1. atomic O on Cp-precovered Ir(211) (1.6 Cp/nm²), cell cross-section 1.82 nm^2: rev-vdW-DF2 (remark: this method missed its lab check on clean surfaces) ΔE$_{form}$ (ref. H$_2$O(g) and H$_2$(g)) -0.18 eV
2. one H atom captured in an O vacancy in a-AlSnZnO_x (Al:Sn:Zn = 1:2:4), mean over sites, E$_F$ = E$_{CBM}$, vs. ½O$_2$ and ½H$_2$: DD-PBE0 (remark: a learned potential made the glass; not checked against measurements; some of its traps are shallow in r2SCAN, and may ionise in a larger cell; at some sites another trap is over 1 eV lower) ΔE$_f$ (charge -1) 3.41 eV
3. CHCHNH$_2$ surface species on a Ni$_2$Al$_3$(10-11) slab with aluminum termination: r²SCAN+rVV10//rev-vdW-DF2 (remark: the same calculation in rev-vdW-DF2 missed its lab check) formation energy w.r.t. CH$_4$(g) + NH$_3$(g) + H$_2$(g) 1.23 eV
4. c-CCHCH(O)CHCH/Pt(111): rev-vdW-DF2 (remark: this method missed its lab check) formation energy w.r.t. H$_2$O(g) + CH$_4$(g) + H$_2$(g) 6.35 eV
5. interstitial H near the interface of nitrided SiO2 on 4H-SiC(11-20), 2.1 Å into the amorphous SiO2 from interface 1, bonded to 1 N at charge +1, bonded to 1 Si at charge -1, Fermi level at the VBM of 4H-SiC, against H2 molecules: HISS (remark: one site in one model; not checked against measurements) ΔE$_f$, charge state -1 4.24 eV
6. Al(dmap)Cl adsorbed on Al/Cu-terminated θ-CuAl2(101), dmap: 1-dimethylamino-2-propoxide: optB88-vdW//rev-vdW-DF2 (remark: the same calculation in rev-vdW-DF2 missed its lab check) formation energy relative to Al(s), CH$_4$(g), H$_2$O(g), NH$_3$(g), HCl(g) and H$_2$(g) -0.10 eV
7. Al(iPr-amd)Cl adsorbed on Al-terminated NiAl(100), iPr-amd: N,N'-diisopropylacetamidinate: rev-vdW-DF2 (remark: this method missed its lab check) formation energy w.r.t. Al(s) + CH$_4$(g) + NH$_3$(g) + HCl(g) + H$_2$(g) 2.01 eV
8. oxygen vacancy near the a-La$_2$O$_3$/a-SiO$_2$ interface, a-La$_2$O$_3$, 2.2 Å from interface 2, 4-La-bonded site, E$_F$ at a-La$_2$O$_3$ VBM, chemical potential from the O$_2$ molecule: DFT-HSE06 (remark: one site in one model; a nearby site is lower; a lower state of another sort isn't counted; not checked against measurements) ΔE$_f$, charge state +1 2.38 eV
9. CH$_3$C(CH)NCCHN on the Co/Si-terminated (110) surface of CoSi$_2$: rev-vdW-DF2 (remark: this method missed its lab check) formation energy w.r.t. CH$_4$(g) + NH$_3$(g) + H$_2$(g) 5.64 eV
10. Ir(Me-amd) adsorbed on Si-terminated IrSi(011) (axes b < a < c) precovered with 15.3 Si per nm², 1.57 nm² cell, Me-amd: N,N'-dimethylacetamidinate: optB88-vdW//rev-vdW-DF2 (remark: the same calculation in rev-vdW-DF2 missed its lab check on clean surfaces; the surface itself rearranges; the layer rearranges into a higher form than its reference, and a lower one may exist; the layer is metastable) formation energy (reference phases: Ir(s), CH$_4$(g), NH$_3$(g), H$_2$(g)) 1.72 eV, shift in adsorption energy vs. the clean surface (positive if weaker) -1.44 eV
11. Sc/Si-terminated ScSi(010) (axes c < a < b) with adsorbed cyclo[C(CH$_3$)CH(SiI)CHCHCH]: rev-vdW-DF2 (remark: this method missed its lab check; an adsorbate has partly split; some starts fell apart, so it may be short-lived) reaction energy of formation from gaseous CH$_4$, SiH$_4$, HI and H$_2$ 4.57 eV
12. CH$_3$CH$_2$CHC(ads) on HfSi(210) (Si-term., b < c < a): RPBE//rev-vdW-DF2 (remark: the same calculation in rev-vdW-DF2 missed its lab check) ΔE$_{form}$ (ref. CH$_4$(g) and H$_2$(g)) 4.39 eV
13. P vacancy near the Al$_2$O$_3$/InP(001) (In-terminated) interface, 1.9 Å into the InP from interface 2, the lower cation-terminated (001) face of InP against Al2O3, at a site bonded to 4 In, Fermi level at the VBM of InP, against black P: DFT-r2SCAN (remark: one site in one model; the defect moves or rebonds away from this site; includes a wider rearrangement of the stack; not checked against measurements) ΔE$_f$, charge state +3 -1.11 eV, ΔE$_f$, charge state +2 -0.29 eV, ΔE$_f$, charge state +1 0.32 eV
14. SiHI$_2$ on Ni/Si-terminated NiSi(111) + 1.9 dmap/nm² precoverage, 1.54 nm² cell, dmap: 1-dimethylamino-2-propoxide: RPBE//rev-vdW-DF2 (remark: the same calculation in rev-vdW-DF2 missed its lab check on clean surfaces; the layer has a lower arrangement that the search missed) formation energy w.r.t. HI(g) + SiH$_4$(g) + H$_2$(g) -0.87 eV
15. a Mo vacancy near the interface of amorphous HfO2 on monolayer MoS2, 3.0 Å into the monolayer MoS2 from interface 1, at a site bonded to 6 S, Fermi level at the VBM of monolayer MoS2, against bcc Mo: HSE06+D3(BJ) (remark: one site in one model; includes a wider rearrangement of the stack; the carrier is trapped on other atoms nearby; not converged with the cell's size; a hybrid's energy for a metal is a doubtful reference; not checked against measurements) ΔE$_f$, charge state +3 4.25 eV, ΔE$_f$, charge state +1 5.88 eV, ΔE$_f$, charge state 0 7.25 eV
16. one F atom replacing one O atom in amorphous In-Ga oxide (In:Ga atomic ratio 1:5), site: O, original bonds: Ga 1.89/1.93/2.06/2.28 Å, Fermi level: CBM, reference states: ½F$_2$ and ½O$_2$: HISS (remark: a learned potential made the glass; not checked against measurements; one site in one model; includes a lasting rearrangement of the glass) ΔE$_f$ (charge +1) -0.91 eV
17. CH$_3$CHI/Ru(0001) precovered with dmpd at a density of 1.3 nm⁻², 1.59 nm² cell, dmpd: 2,4-dimethylpentadienyl: rev-vdW-DF2 (remark: this method missed its lab check on clean surfaces) formation energy w.r.t. CH$_4$(g) + HI(g) + H$_2$(g) 0.51 eV
18. cyclo-[CH(SiCl)CHCHCHCH] on Si-terminated Mo$_5$Si$_3$(110): RPBE//rev-vdW-DF2 (remark: the same calculation in rev-vdW-DF2 missed its lab check) reaction energy of formation from gaseous HCl, SiH$_4$, CH$_4$ and H$_2$ 5.32 eV
19. missing N atom near the interface of an Al$_2$SiO$_5$ film on GaN(0001), 6.2 Å into the GaN from interface 2, the N face, (000-1), of GaN against Al2SiO5, at a site bonded to 4 Ga, Fermi level at the VBM of GaN, against N2 molecules: DFT-HSE06 (remark: one site in one model; not checked against measurements) ΔE$_f$, charge state +3 0.28 eV, ΔE$_f$, charge state +2 0.77 eV, ΔE$_f$, charge state +1 1.12 eV, ΔE$_f$, charge state 0 4.10 eV, ΔE$_f$, charge state -1 7.16 eV
20. O_i near the interfaces of the HfO$_2$/SiO$_2$/Si(110) stack, 7.1 Å into the Si from interface 1, the upper (110) face of Si against SiO2, bonded to 2 Si at charge 0, Fermi level at the VBM of Si, against O2 molecules: HISS (remark: one site in one model; not checked against measurements) ΔE$_f$, charge state 0 -2.95 eV
21. adsorbed CCHCHCC on Rh(211) with preadsorbed O at 16.9 atoms/nm², cell cross-section 1.07 nm^2: r²SCAN+rVV10//rev-vdW-DF2 (remark: the same calculation in rev-vdW-DF2 missed its lab check on clean surfaces; the surface itself rearranges; the energy of spin polarization is rev-vdW-DF2's; the layer rearranges into a higher form than its reference, and a lower one may exist; the layer has a lower arrangement that the search missed; may include a further rebuilding of the surface; the layer is metastable; the slab's lower magnetic state isn't used) ΔE$_{form}$ (ref. CH$_4$(g) and H$_2$(g)) 7.93 eV, shift in adsorption energy vs. the clean surface (positive if weaker) 2.53 eV
22. interstitial O near the interface of Al2O3 on As-terminated In0.5Ga0.5As(001), 0.4 Å into the In0.5Ga0.5As from interface 1, the upper As-terminated (001) face of In0.5Ga0.5As against Al2O3, bonded to 3 Al at charge 0, bonded to 3 Al at charge -2, Fermi level at the VBM of In0.5Ga0.5As, against O2 molecules: HISS (remark: one site in one model; the defect moves or rebonds away from this site; its depth differs with its charge; not checked against measurements) ΔE$_f$, charge state -1 -3.90 eV, ΔE$_f$, charge state -2 -3.14 eV
23. SiH2CH3 adsorbed on Si-terminated tetragonal WSi2(112) precovered with 4.8 CH3 per nm², 1.24 nm² cell: RPBE//rev-vdW-DF2 (remark: the same calculation in rev-vdW-DF2 missed its lab check on clean surfaces; the surface itself rearranges) formation energy w.r.t. CH$_4$(g) + SiH$_4$(g) + H$_2$(g) 1.21 eV
24. CH2 adsorbed on Si-terminated PtSi(011) (axes b < a < c) precovered with 3.8 CH3 per nm², cell cross-section 1.58 nm^2: rev-vdW-DF2 (remark: this method missed its lab check on clean surfaces) ΔE$_{form}$ (ref. CH$_4$(g) and H$_2$(g)) 0.89 eV
25. SiH$_2$CH$_3$ adsorbed at Co/Si-terminated CoSi(100) with 3.2 nm⁻² of pre-adsorbed Me-amd, 1.56 nm² cell, Me-amd: N,N'-dimethylacetamidinate: r²SCAN+rVV10//rev-vdW-DF2 (remark: the same calculation in rev-vdW-DF2 missed its lab check on clean surfaces; the layer has a lower arrangement that the search missed; the slab's lower magnetic state isn't used) formation energy w.r.t. CH$_4$(g) + SiH$_4$(g) + H$_2$(g) -0.19 eV
26. interstitial H near the interface of amorphous Al2O3 on bixbyite In2O3(001), 0.4 Å into the amorphous Al2O3 from interface 2, bonded to 1 O at charge +1, bonded to 1 In at charge -1, Fermi level at the VBM of bixbyite In2O3, against H2 molecules: DFT-r2SCAN (remark: one site in one model; not checked against measurements) ΔE$_f$, charge state +1 -2.66 eV, ΔE$_f$, charge state -1 4.24 eV
27. CH2CH2OH adsorbed on Mo(110) precovered with 2.3 acac per nm², 1.75 nm² cell, acac: acetylacetonate: r²SCAN+rVV10//rev-vdW-DF2 (remark: the same calculation in rev-vdW-DF2 missed its lab check on clean surfaces; the layer has a lower arrangement that the search missed) formation energy w.r.t. CH$_4$(g) + H$_2$O(g) + H$_2$(g) 1.26 eV
28. interstitial chlorine in amorphous indium gallium zinc oxide (In:Ga:Zn = 1:2:1), where the charge -1 state is a chloride ion with Cl bound to one Zn at 2.27 Å and another at 2.57 Å, Fermi energy at the conduction band edge, relative to half a Cl$_2$ molecule: DFT-r2SCAN (remark: a learned potential made the glass; not checked against measurements; one site in one model) ΔE$_f$ (charge -1) -0.72 eV
29. an N vacancy near the interface of Si3N4 on the polar faces of GaN, 3.7 Å into the amorphous Si3N4 from interface 2, the N face, (000-1), of GaN against Si3N4, at a site bonded to 3 Si, Fermi level at the VBM of GaN, against N2 molecules: DFT-r2SCAN (remark: one site in one model; not checked against measurements) ΔE$_f$, charge state +1 0.95 eV
30. interstitial O near the interface of Al2O3 on Si(001), 0.5 Å into the amorphous Al2O3 from interface 2, the lower (001) face of Si against Al2O3, bonded to 2 Si at charge 0, bonded to 3 Al at charge -2, Fermi level at the VBM of Si, against O2 molecules: DFT-r2SCAN (remark: one site in one model; not converged with the cell's size; not checked against measurements) ΔE$_f$, charge state 0 -2.38 eV
31. Zn replacing Si near the interface of an amorphous SiO$_2$ layer on amorphous InGaZnO$_4$, 2.3 Å into the amorphous SiO2 from interface 1, at a site bonded to 4 O, Fermi level at the VBM of amorphous InGaZnO4, against hcp Zn and Si: DFT-r2SCAN (remark: one site in one model; includes a wider rearrangement of the stack; not converged with the cell's size; not checked against measurements) ΔE$_f$, charge state +1 7.59 eV, ΔE$_f$, charge state 0 7.96 eV
32. adsorbed AlH(CH$_3$) on CoAl(110) (mixed Al/Co termination, Al precoverage 14.3 nm⁻²), cell cross-section 0.91 nm^2: rev-vdW-DF2 (remark: this method missed its lab check on clean surfaces) E$_f$ relative to Al(s) and CH$_4$(g) 0.02 eV, shift in adsorption energy vs. the clean surface (positive if weaker) 1.57 eV